{"formula": "amorphous SiO2 surface with an OH density of 4.1 nm⁻²", "case": "bis(1-dimethylamino-2-propoxo)nickel adsorbed, 1.45 nm² supercell, gas pressure 10 Pa", "xc": "transition-state theory on r²SCAN+rVV10", "remark": "not checked against measurements; one patch of a glass that a learned potential made; the slab has a lower form", "log10 of the equilibrium fractional coverage by the intact molecule, ignoring reactions (250 °C)": 0.0}
{"formula": "monoclinic HfO2(-111) hydroxylated to 2.3 OH/nm² at terminal sites and 2.3 OH/nm² at bridging sites", "case": "bis(cyclopentadienyl)ruthenium adsorbed, supercell area of 1.31 nm²", "xc": "transition-state theory on r²SCAN+rVV10", "remark": "not checked against measurements; the reference surface relaxed to a lower form", "Arrhenius activation energy of molecular desorption (250 °C) [eV]": 0.73, "log10 of the prefactor of molecular desorption in s⁻¹ (250 °C)": 16.3, "log10 of the rate constant of molecular desorption in s⁻¹ (150 °C)": 7.6, "log10 of the rate constant of molecular desorption in s⁻¹ (250 °C)": 9.3, "log10 of the rate constant of molecular desorption in s⁻¹ (350 °C)": 10.4, "log10 of the rate constant of molecular desorption in s⁻¹ (450 °C)": 11.2}
{"formula": "bare TiN(100) slab", "case": "reaction Ru(tmm)(CO)3 → Ru(tmm)(CO)2* + CO* (Ru(tmm)(CO)3 = tricarbonyl(trimethylenemethane)ruthenium) at a full inhibitor layer of imidazole (bound by imidazole → C3H3N2* + ½ H2; 3.9 per nm²), supercell area of 1.78 nm²", "xc": "r²SCAN+rVV10", "remark": "not checked against measurements; other bonds change too; the inhibitors move aside, over an unknown barrier", "reaction energy (from the separated reactants to the adsorbed products) [eV]": 1.00}
{"formula": "bare W(110)", "case": "MoCl5 adsorbed on a full inhibitor layer of phenylphosphonic acid (bound by PhPO3H2 → PC6H6O3* + ½ H2; 2.0 per nm²), less one molecule per cell,, 1.48 nm² cell", "xc": "transition-state theory on rev-vdW-DF2//r²SCAN+rVV10", "remark": "not checked against measurements; with estimated vibrations", "Arrhenius activation energy of molecular desorption (400 °C) [eV]": 6.05, "log10 of the rate constant of molecular desorption in s⁻¹ (250 °C)": -39.6, "log10 of the rate constant of molecular desorption in s⁻¹ (400 °C)": -26.6, "log10 of the rate constant of molecular desorption in s⁻¹ (550 °C)": -18.4}